Pt in place of one Ru atom 1.3 Å below the Al-terminated RuAl(100) surface by rev-vdW-DF2 (remark: this method missed its lab check on pure metals) → substitutional formation energy E_form (Pt supplied by solid platinum, Ru removed to solid ruthenium) -0.92 eV, energy of segregation from the corresponding site 4.3 Å deep to this site (negative if favorable) 0.46 eV
Br in place of one N atom 4.3 Å below the TiN(100) surface by r²SCAN+rVV10 on rescaled rev-vdW-DF2 geometries (remark: the same calculation in rev-vdW-DF2 missed its lab check on pure metals) → substitution energy (Br taken from gaseous HBr minus ½ H2, N returned to gaseous NH3 minus 3/2 H2) 6.76 eV
Cu(100) with one Cu atom 1.8 Å below the surface replaced by Mg by r²SCAN+rVV10 on rescaled rev-vdW-DF2 geometries (remark: the same calculation in rev-vdW-DF2 missed its lab check on pure metals) → substitutional formation energy E_form (Mg supplied by solid magnesium, Cu removed to solid copper) 0.05 eV, energy of segregation from the corresponding site 5.4 Å deep to this site (negative if favorable) -0.01 eV
one Ga atom filling a single Co vacancy 0.7 Å beneath the Si-terminated (111) facet of CoSi2, Ga relaxes off the site by BEEF-vdW on rescaled rev-vdW-DF2 geometries (remark: the same calculation in rev-vdW-DF2 missed its lab check on pure metals; the thin clean slab is slightly more stable with its upper planes slid) → formation energy of substitutional Ga on the Co site relative to GaH3(g) − 3/2 H2(g) and ferromagnetic Co(s) -0.36 eV, energy of segregation from the corresponding site 3.8 Å deep to this site (negative if favorable) -1.35 eV
Mo-doped Ru(0001) (one substitutional Mo in the topmost layer) by r²SCAN+rVV10 on rescaled rev-vdW-DF2 geometries (remark: the same calculation in rev-vdW-DF2 missed its lab check on pure metals) → substitutional formation energy E_form (Mo supplied by solid molybdenum, Ru removed to solid ruthenium) -0.31 eV, energy of segregation from the corresponding site 4.2 Å deep to this site (negative if favorable) -0.11 eV
Sb_Si defect in the topmost plane of the Si-terminated (021) surface of ZrSi2, axes c < a < b by BEEF-vdW on rescaled rev-vdW-DF2 geometries (remark: the same calculation in rev-vdW-DF2 missed its lab check on pure metals) → ΔE for host + SbH3(g) → host with Sb in place of one Si + 3/2 H2(g) + Si(s) -2.13 eV, energy of segregation from the corresponding site 5.6 Å deep to this site (negative if favorable) -2.19 eV
Al substituting for one Co atom at a depth of 0.1 Å in Co/Si-terminated CoSi(100) by BEEF-vdW on rescaled rev-vdW-DF2 geometries (remark: the same calculation in rev-vdW-DF2 missed its lab check on pure metals; the clean slab may be magnetic) → Al-on-Co substitutional formation energy E_form with chemical potentials from the elemental solids (Co ferromagnetic) 0.40 eV
In in place of one Cu atom 1.0 Å below the Al-terminated θ-CuAl2(001) surface, In relaxes off the site by RPBE on rescaled rev-vdW-DF2 geometries (remark: the same calculation in rev-vdW-DF2 missed its lab check on pure metals) → ΔE for host + InH3(g) → host with In in place of one Cu + 3/2 H2(g) + Cu(s) -1.00 eV, energy of segregation from the corresponding site 3.5 Å deep to this site (negative if favorable) -1.23 eV
Cu-doped W(100) (one substitutional Cu in the topmost layer) by r²SCAN+rVV10 on rescaled rev-vdW-DF2 geometries (remark: the same calculation in rev-vdW-DF2 missed its lab check on pure metals; a whole plane shifted sideways, so it may depend on the slab's size) → substitutional formation energy E_form (Cu supplied by solid copper, W removed to solid tungsten) -0.30 eV, energy of segregation from the corresponding site 4.6 Å deep to this site (negative if favorable) -2.07 eV
one Cl atom filling a single Ni vacancy 3.8 Å beneath the Si-terminated (111) facet of NiSi2, Cl relaxes off the site by r²SCAN+rVV10 on rescaled rev-vdW-DF2 geometries (remark: the same calculation in rev-vdW-DF2 missed its lab check on pure metals) → substitutional defect formation energy E_f (Cl source: gaseous HCl − ½ H2, Ni sink: ferromagnetic solid Ni) 6.12 eV
C_Si in RhSi(011) (MnP type, Si termination, depth 4.2 Å), axes b < a < c by rev-vdW-DF2 (remark: this method missed its lab check on pure metals) → substitution energy of C for Si (C referenced to gas-phase CH4 minus 2 H2, Si to solid Si) 4.89 eV
Cl in place of one Si atom 4.4 Å below the Si-terminated tetragonal MoSi2(112) surface by rev-vdW-DF2 (remark: this method missed its lab check on pure metals) → Cl_Si defect formation energy with chemical potentials fixed by gas-phase HCl minus ½ H2 for Cl and the elemental solid for Si 3.52 eV
Mo(110) with one Mo atom 4.4 Å below the surface replaced by In by r²SCAN+rVV10 on rescaled rev-vdW-DF2 geometries (remark: the same calculation in rev-vdW-DF2 missed its lab check on pure metals) → ΔE for host + InH3(g) → host with In in place of one Mo + 3/2 H2(g) + Mo(s) -1.19 eV
one Mo atom filling a single Si vacancy 5.4 Å beneath the Sc-terminated (010) facet of ScSi, axes c < a < b by r²SCAN+rVV10 on rescaled rev-vdW-DF2 geometries (remark: the same calculation in rev-vdW-DF2 missed its lab check on pure metals) → substitutional formation energy E_form (Mo supplied by solid molybdenum, Si removed to solid silicon) 3.47 eV
single Cl_Si defect in the first atomic layer of Ni/Si-terminated NiSi(010), axes b < a < c, Cl relaxes off the site by BEEF-vdW on rescaled rev-vdW-DF2 geometries (remark: the same calculation in rev-vdW-DF2 missed its lab check on pure metals) → Cl_Si defect formation energy with chemical potentials fixed by gas-phase HCl minus ½ H2 for Cl and the elemental solid for Si -0.63 eV, energy of segregation from the corresponding site 5.0 Å deep to this site (negative if favorable) -3.84 eV
Zr in place of one Rh atom 4.3 Å below the Rh(111) surface by RPBE on rescaled rev-vdW-DF2 geometries (remark: the same calculation in rev-vdW-DF2 missed its lab check on pure metals) → substitutional formation energy E_form (Zr supplied by solid zirconium, Rh removed to solid rhodium) -2.09 eV
Ag replacing one Ni atom at a depth of 0.7 Å in Ni-terminated δ-Ni2Si(100), axes b < a < c, Ag relaxes off the site by rev-vdW-DF2 (remark: this method missed its lab check on pure metals; the clean slab may be magnetic) → Ag-on-Ni substitutional formation energy E_form with chemical potentials from the elemental solids (Ni ferromagnetic) 0.74 eV
N substituting for one Al atom at a depth of 4.9 Å in Al/Sc-terminated Al3Sc(111), N relaxes off the site by RPBE on rescaled rev-vdW-DF2 geometries (remark: the same calculation in rev-vdW-DF2 missed its lab check on pure metals) → ΔE for host + NH3(g) → host with N in place of one Al + 3/2 H2(g) + Al(s) 1.30 eV
W on Ta's site in amorphous TaB2, mean over sites by r2SCAN (remark: not checked against measurements; a learned potential made the glass) → substitutional defect formation energy (bulk W and bulk Ta reservoirs) 1.18 eV
one Ag atom filling a single Ta vacancy 4.2 Å beneath the Si-terminated (10-12) facet of TaSi2 by rev-vdW-DF2 (remark: this method missed its lab check on pure metals) → substitutional formation energy E_form (Ag supplied by solid silver, Ta removed to solid tantalum) 3.64 eV
one Hf atom filling a single Pt vacancy 1.0 Å beneath the Si-terminated (011) facet of PtSi, axes b < a < c by BEEF-vdW on rescaled rev-vdW-DF2 geometries (remark: the same calculation in rev-vdW-DF2 missed its lab check on pure metals) → substitutional formation energy E_form (Hf supplied by solid hafnium, Pt removed to solid platinum) 0.82 eV, energy of segregation from the corresponding site 4.0 Å deep to this site (negative if favorable) 0.13 eV
Ir(100) with one Ir atom 3.8 Å below the surface replaced by F by BEEF-vdW on rescaled rev-vdW-DF2 geometries (remark: the same calculation in rev-vdW-DF2 missed its lab check on pure metals; the real surface reconstructs, unlike this one) → F_Ir defect formation energy with chemical potentials fixed by gas-phase HF minus ½ H2 for F and the elemental solid for Ir 4.34 eV
Ir-for-Ti substitution in amorphous TiB2, mean over sites by PBEsol on r²SCAN geometries (remark: not checked against measurements; a learned potential made the glass) → substitutional defect formation energy (bulk Ir and bulk Ti reservoirs) 1.35 eV
Si-terminated tetragonal WSi2(112) with one W atom 1.2 Å below the surface replaced by Ta by BEEF-vdW on rescaled rev-vdW-DF2 geometries (remark: the same calculation in rev-vdW-DF2 missed its lab check on pure metals) → substitutional formation energy E_form (Ta supplied by solid tantalum, W removed to solid tungsten) -0.24 eV, energy of segregation from the corresponding site 5.1 Å deep to this site (negative if favorable) -0.18 eV
C substituting for one Al atom in the top layer of Al/Ni-terminated NiAl(110), C relaxes off the site by RPBE on rescaled rev-vdW-DF2 geometries (remark: the same calculation in rev-vdW-DF2 missed its lab check on pure metals) → substitution energy of C for Al (C referenced to gas-phase CH4 minus 2 H2, Al to solid Al) 4.79 eV
O substituting for one Al atom at a depth of 4.3 Å in Al/Rh-terminated RhAl(110), O relaxes off the site by RPBE on rescaled rev-vdW-DF2 geometries (remark: the same calculation in rev-vdW-DF2 missed its lab check on pure metals) → incorporation energy of O in place of Al (vs. gaseous H2O less H2 for O, crystalline Al for the removed atom) 5.50 eV
Sn in place of one Ni atom in the top plane of the ferromagnetic Ni(111) surface by r²SCAN+rVV10 on rescaled rev-vdW-DF2 geometries (remark: the same calculation in rev-vdW-DF2 missed its lab check on pure metals) → substitution energy (Sn taken from solid α-Sn, Ni returned to ferromagnetic solid Ni) -1.50 eV, energy of segregation from the corresponding site 4.0 Å deep to this site (negative if favorable) -1.66 eV
Ta substituting for one Al atom at a depth of 2.2 Å in Al/Ir-terminated IrAl(110) by BEEF-vdW on rescaled rev-vdW-DF2 geometries (remark: the same calculation in rev-vdW-DF2 missed its lab check on pure metals) → substitutional formation energy E_form (Ta supplied by solid tantalum, Al removed to solid aluminum) 0.70 eV, energy of segregation from the corresponding site 4.4 Å deep to this site (negative if favorable) -0.63 eV
I in place of one Al atom 1.1 Å below the Al-terminated Al3Ti(110) surface, I relaxes off the site by BEEF-vdW on rescaled rev-vdW-DF2 geometries (remark: the same calculation in rev-vdW-DF2 missed its lab check on pure metals) → I_Al defect formation energy with chemical potentials fixed by gas-phase HI minus ½ H2 for I and the elemental solid for Al 0.64 eV, energy of segregation from the corresponding site 4.0 Å deep to this site (negative if favorable) -1.92 eV
Pd(100) with one Pd atom 1.9 Å below the surface replaced by Mo by rev-vdW-DF2 (remark: this method missed its lab check on pure metals) → substitutional formation energy E_form (Mo supplied by solid molybdenum, Pd removed to solid palladium) -1.43 eV, energy of segregation from the corresponding site 3.9 Å deep to this site (negative if favorable) -0.11 eV
Ge substituting for one Al atom at a depth of 4.1 Å in Al/Co-terminated CoAl(110) by rev-vdW-DF2 (remark: this method missed its lab check on pure metals) → substitutional formation energy E_form (Ge supplied by solid germanium, Al removed to solid aluminum) 0.82 eV
Ta(110) with one Ta atom 4.6 Å below the surface replaced by Cu by BEEF-vdW on rescaled rev-vdW-DF2 geometries (remark: the same calculation in rev-vdW-DF2 missed its lab check on pure metals) → substitutional formation energy E_form (Cu supplied by solid copper, Ta removed to solid tantalum) 0.70 eV